Computed values

[r2SCAN+rVV10] isolated slab with 5 metal-atom layers built from bulk ferroelectric Pca21 HfO₂ in the (111) orientation, c-axis polarization, 3 NH₃ added to each side of the slab, in-plane cell area 45 Å² (remark: not checked against measurements): ECN of cation layer 1 from the P+ surface = 6.3, ECN of cation layer 2 from the P+ surface = 6.7, ECN of cation layer 3 from the P+ surface = 6.7, ECN of cation layer 4 from the P+ surface = 6.7, ECN of cation layer 5 from the P+ surface = 6.6